1. the reaction CH2CHCHCH* → CHCHCHCH* + H* on Si-terminated hexagonal MoSi2(10-11): harmonic transition-state theory on optB88-vdW//rev-vdW-DF2 (remark: the same calculation in rev-vdW-DF2 missed its lab check on barriers; the barrier may be far too high, as the path may not begin at the reactant's lowest pose) log10 k_fwd (s⁻¹) at 200 °C 4.0, log10 k_fwd (s⁻¹) at 300 °C 5.5, log10 k_fwd (s⁻¹) at 400 °C 6.6, log10(k_rev/s⁻¹) at 300 °C, per site at unit coverages 4.3
2. surface reaction CH₃CH(ads) + O(ads) → CH₃C(ads) + OH(ads) on Ru(101̄5): harmonic transition-state theory on r2SCAN+rVV10//rev-vdW-DF2 (remark: the same calculation in rev-vdW-DF2 missed its lab check on barriers) lg(kf/s⁻¹) at 200 °C, site-normalised, unit coverages -1.6, lg(kf/s⁻¹) at 300 °C, site-normalised, unit coverages 0.9, lg(kf/s⁻¹) at 400 °C, site-normalised, unit coverages 2.7, log10(k_rev/s⁻¹) at 300 °C, per site at unit coverages -1.4
3. elementary step Ir(CH₂CHCCH₂)* + * → Ir* + CH₂CHCCH₂* on Ir(211): harmonic transition-state theory on optB88-vdW//rev-vdW-DF2 (remark: the same calculation in rev-vdW-DF2 missed its lab check on barriers; the saddle is mainly another motion than the bond's breaking) log10 k_fwd (s⁻¹) at 200 °C 3.8, log10 k_fwd (s⁻¹) at 300 °C 5.5, log10 k_fwd (s⁻¹) at 400 °C 6.7, log10(k_rev/s⁻¹) at 300 °C, per site at unit coverages 5.8
4. reaction Ir(Cp)* → Ir(cyclo[CCHCHCHCH])* + H* on Si-terminated IrSi(011) (axes b < a < c): harmonic transition-state theory on RPBE//rev-vdW-DF2 log10 k_fwd (s⁻¹) at 200 °C -7.0, log10 k_fwd (s⁻¹) at 300 °C -3.6, log10 k_fwd (s⁻¹) at 400 °C -1.3, log10(k_rev/s⁻¹) at 300 °C, per site at unit coverages 4.8